We ran DFT (r2SCAN) on intermetallic Zr<sub>2</sub>AuCu (space group No. 65) and found that its density of states N(E) averaged over approximately E<sub>F</sub> ± 0.2 eV is 0.897 states/eV per atom, its average Fermi velocity is 5.242 10⁵ m/s, its orientationally averaged unscreened plasma frequency is 6.542 eV and its directionally averaged resistivity–mean free path product is 7.062 10⁻¹⁶ Ω m².
We ran hybrid DFT (HSE06) on VGe2 (space group P6222) and found that its density of states N(E) averaged over approximately E<sub>F</sub> ± 0.2 eV is 0.412 states/eV per atom.
We ran DFT (PBEsol) on intermetallic Y<sub>3</sub>Rh<sub>2</sub>Ag (space group No. 123) (-0.75% biaxial strain in the (001) plane) (remark: doubtful) and found that its density of states N(E) averaged over approximately E<sub>F</sub> ± 0.2 eV is 0.730 states/eV per atom.
We ran DFT (PBEsol) on AlZn3 (space group R-3m) (+3% biaxial strain in the (0001) plane, other dimensions held) and found that its density of states N(E) averaged over approximately E<sub>F</sub> ± 0.2 eV is 0.293 states/eV per atom, its average Fermi velocity is 13.91 10⁵ m/s and its ⟨σ<sub>∥</sub>⟩ (tension positive) is 4.728 GPa.
We ran vdW-DF3-opt1 on LaCd5 (space group P6/mmm) and found that its density of states N(E) averaged over approximately E<sub>F</sub> ± 0.2 eV is 0.449 states/eV per atom.
When intermetallic ZrMoZn<sub>4</sub> (space group No. 216) (-0.5% biaxial strain in the (111) plane) is calculated with rMS-RPBEl, the density of states N(E) averaged over approximately E<sub>F</sub> ± 0.2 eV is 0.443 states/eV per atom, the strain energy is 1.111 meV per atom and the ⟨σ<sub>∥</sub>⟩ (tension positive) is -1.335 GPa.
When intermetallic CrNi<sub>5</sub> (space group No. 65) is calculated with SOGGA, the density of states N(E) averaged over approximately E<sub>F</sub> ± 0.2 eV is 1.469 states/eV per atom, the spin polarization near the Fermi level is 19.50 % and the maximum site-projected spin moment is 1.207 μ_B.
When MgAlIn2 (space group I-4m2) is calculated with LAK, the density of states N(E) averaged over approximately E<sub>F</sub> ± 0.2 eV is 0.375 states/eV per atom and the average Fermi velocity is 13.23 10⁵ m/s.
When BaGeAs (space group No. 187) is calculated with r2SCAN-L (remark: doubtful), the density of states N(E) averaged over approximately E<sub>F</sub> ± 0.2 eV is 0.439 states/eV per atom and the average Fermi velocity is 6.146 10⁵ m/s.
We ran optB88-vdW on intermetallic Fe<sub>2</sub>Ga<sub>3</sub> (space group No. 164) and found that its density of states N(E) averaged over approximately E<sub>F</sub> ± 0.2 eV is 0.625 states/eV per atom, its spin polarization near the Fermi level is -51.06 % and its maximum site-projected spin moment is 1.990 μ_B.
When ordered ZrSe<sub>0.5</sub>S<sub>0.5</sub> (space group No. 74) is calculated with DFT (PBEsol), the density of states N(E) averaged over approximately E<sub>F</sub> ± 0.2 eV is 0.707 states/eV per atom.
We ran DFT (PBEsol) on intermetallic ScRhIr<sub>2</sub> (space group No. 123) and found that its density of states N(E) averaged over approximately E<sub>F</sub> ± 0.2 eV is 0.971 states/eV per atom, its average Fermi velocity is 4.126 10⁵ m/s, its modulus of rigidity (Hill average) is 122.2 GPa, its aggregate Young's modulus Y (VRH) is 315.5 GPa, its elastic stiffness constant C<sub>11</sub> is 356.0 GPa and its elastic stiffness constant C<sub>12</sub> is 207.3 GPa.
When HfPt2Au (space group P4/mmm) is calculated with optB88-vdW, the density of states N(E) averaged over approximately E<sub>F</sub> ± 0.2 eV is 1.021 states/eV per atom and the average Fermi velocity is 2.334 10⁵ m/s.
We ran DFT (r2SCAN) on VRh3 (space group Pm-3m) and found that its density of states N(E) averaged over approximately E<sub>F</sub> ± 0.2 eV is 0.553 states/eV per atom and its average Fermi velocity is 5.120 10⁵ m/s.
We ran MS2 on lanthanum gold zinc germanide (LaAuZn<sub>2</sub>Ge) (space group No. 107) and found that its density of states N(E) averaged over approximately E<sub>F</sub> ± 0.2 eV is 0.404 states/eV per atom.
We ran r2SCAN+SOC on La<sub>2</sub>Pd<sub>2</sub>GeAs (space group No. 187) (at 2 GPa) and found that its density of states N(E) averaged over approximately E<sub>F</sub> ± 0.2 eV is 0.540 states/eV per atom.
When Y<sub>3</sub>AsBi<sub>2</sub> (space group No. 164) (on the lattice of Y3PBi2) is calculated with DFT (r2SCAN), the density of states N(E) averaged over approximately E<sub>F</sub> ± 0.2 eV is 0.141 states/eV per atom.
When intermetallic HfTiMoCu (space group No. 99) (on the lattice of HfTiMoPd) is calculated with hybrid DFT (HSE06), the density of states N(E) averaged over approximately E<sub>F</sub> ± 0.2 eV is 0.666 states/eV per atom and the average Fermi velocity is 4.545 10⁵ m/s.
When ordered RhIn<sub>0.2</sub>Al<sub>0.8</sub> (space group No. 123) is calculated with DFT (r2SCAN), the density of states N(E) averaged over approximately E<sub>F</sub> ± 0.2 eV is 0.263 states/eV per atom.
When tantalum niobium carbide (Ta<sub>5</sub>NbC<sub>3</sub>) (space group No. 156) is calculated with r2SCAN+D3(BJ)-ATM, the density of states N(E) averaged over approximately E<sub>F</sub> ± 0.2 eV is 0.237 states/eV per atom.
We ran WC on LiNaHgF6 (space group P312) and found that its density of states N(E) averaged over approximately E<sub>F</sub> ± 0.2 eV is 0.888 states/eV per atom.
We ran optB88-vdW on cadmium cobalt phosphide (CdCo<sub>2</sub>P<sub>2</sub>) (space group No. 139) (+1.5% biaxial strain in the (100) plane) and found that its density of states N(E) averaged over approximately E<sub>F</sub> ± 0.2 eV is 0.707 states/eV per atom, its strain energy is 3.983 meV per atom and its ⟨σ<sub>∥</sub>⟩ (tension positive) is 3.051 GPa.
We ran optB88-vdW on intermetallic YHfPdCu (space group No. 216) and found that its density of states N(E) averaged over approximately E<sub>F</sub> ± 0.2 eV is 0.818 states/eV per atom and its average Fermi velocity is 3.442 10⁵ m/s.
We ran DFT (PBEsol) on intermetallic TiNbAl<sub>4</sub> (space group No. 38) and found that its density of states N(E) averaged over approximately E<sub>F</sub> ± 0.2 eV is 0.424 states/eV per atom, its modulus of rigidity (Hill average) is 87.02 GPa, its aggregate Young's modulus Y (VRH) is 212.2 GPa, its orientationally averaged unscreened plasma frequency is 4.089 eV, its directionally averaged resistivity–mean free path product is 15.51 10⁻¹⁶ Ω m² and its ν<sub>H</sub> is 0.220.
We ran DFT (LDA) on Ga<sub>3</sub>AlN<sub>2</sub>As<sub>2</sub> (space group No. 160) and found that its density of states N(E) averaged over approximately E<sub>F</sub> ± 0.2 eV is 0.134 states/eV per atom.
We ran r2SCAN-L on intermetallic Mg<sub>3</sub>Sc<sub>2</sub>Rh (space group No. 123) (remark: doubtful) and found that its density of states N(E) averaged over approximately E<sub>F</sub> ± 0.2 eV is 0.514 states/eV per atom.
We ran rMS-RPBEl on intermetallic PdAgCu (space group No. 156) and found that its density of states N(E) averaged over approximately E<sub>F</sub> ± 0.2 eV is 0.409 states/eV per atom and its average Fermi velocity is 7.451 10⁵ m/s.
We ran DFT (LDA) on HfRhCuSi2 (space group I-4m2) and found that its density of states N(E) averaged over approximately E<sub>F</sub> ± 0.2 eV is 0.446 states/eV per atom.
When hafnium titanium niobium carbide (HfTiNbC<sub>3</sub>) (space group No. 107) is calculated with r2SCAN+D3(BJ)+SOC, the density of states N(E) averaged over approximately E<sub>F</sub> ± 0.2 eV is 0.240 states/eV per atom.
We ran HISS on iridium palladium silicide (IrPdSi<sub>2</sub>) (space group No. 31) and found that its density of states N(E) averaged over approximately E<sub>F</sub> ± 0.2 eV is 0.102 states/eV per atom.
When Ti<sub>2</sub>CSi MAX phase (+1% biaxial strain in the (0001) plane) is calculated with mBEEF, the density of states N(E) averaged over approximately E<sub>F</sub> ± 0.2 eV is 0.376 states/eV per atom, the strain energy is 2.382 meV per atom and the ⟨σ<sub>∥</sub>⟩ (tension positive) is 3.308 GPa.
When InGeSb2 (space group R-3m) is calculated with LAK, the density of states N(E) averaged over approximately E<sub>F</sub> ± 0.2 eV is 0.531 states/eV per atom and the average Fermi velocity is 9.368 10⁵ m/s.